First-principles data

Q: What does DFT-PBEsol give for Zr3PdCu2Al3 (P31m)?
A: The D(E) averaged from about 0.4 eV below to about 0.4 eV above EF is 0.561 states/eV per atom.

Task: estimate the HSE03 result for aluminum incorporated on the nickel sublattice in Ti₃Ni (Imm2) (with 20% aluminum).
Answer: D(E) averaged from about 0.4 eV below to about 0.4 eV above EF 0.805 states/eV per atom

Q: What does DFT (r2SCAN) give for a neutral vacancy on the scandium sublattice in ScPd₅S (P4/mmm) (calculated in a cell of 28 atoms)?
A: The D(E) averaged from about 0.4 eV below to about 0.4 eV above EF is 0.418 states/eV per atom.

Task: estimate the BLYP result for a neutral vacancy on the indium sublattice (site 3 of 3) in Sc₂RhIn₈ (P4/mmm) (calculated in a cell of 33 atoms).
Answer: D(E) averaged from about 0.4 eV below to about 0.4 eV above EF 0.426 states/eV per atom